CsAlTe2 (C2/c) by PBEsol → V/N 39.4 A^3/atom
SnCuPd2 (Pmmn) by PBEsol → V/N 15.1 A^3/atom
FeCSi (C2/m) by PBEsol (remark: not the ground state) → density of electronic states g(E) within roughly 0.2 eV on either side of the Fermi level 0.387 states/eV per atom, spin polarization around the Fermi energy -16.56 %, largest on-site spin moment 0.462 Bohr magnetons
InV3 (Cmcm), on the lattice of V3Al by r2SCAN → Debye temperature (elastic) 449.7 K
C3H8ClNO4 (P2_1/c), at 4 GPa by HSE06+D3 → longest N bond length in the first coordination shell 1.026 angstrom, volumetric strain -14.40 %
Cs2TlBr3 (Immm) by vdW-DF2 (remark: without LO-TO splitting) → highest phonon wavenumber at q = 0 (without LO–TO splitting) 97 cm^-1
hexagonal zinc telluride (P6_3mc) by WC → bulk modulus K 51 GPa [expt.: ZnTe (zincblende, F-43m): bulk modulus = 52.8 GPa (low-temperature limit)]
AlTi2Ru6Nb3 (Immm) by PBEsol → E_form -0.52 eV per atom
In2PSb (P-4m2), at 4.5 GPa by optB88-vdW → density of electronic states g(E) within roughly 0.2 eV on either side of the Fermi level 0.383 states/eV per atom, average Fermi velocity 9.882 10⁵ m/s
Zr3TaSn2 (P-3m1) by MGGAC → density of electronic states g(E) within roughly 0.2 eV on either side of the Fermi level 0.574 states/eV per atom
Mn2LaGeSi (I4mm), +1.5% biaxial strain in the (001) plane, other dimensions held by PET-OMat-S (machine-learned potential) → E_strained − E_unstrained 5.477 meV/atom, mean in-plane stress (negative in compression) 3.113 GPa
ScRh2Ga4 (R-3m) by rVV10 → density of electronic states g(E) within roughly 0.2 eV on either side of the Fermi level 0.522 states/eV per atom